Computed values

Calculations on HfPtSSe3 (P3m1) (+3% biaxial strain in the (0001) plane) with rVV10 yield a volume of 24 Å³ per atom.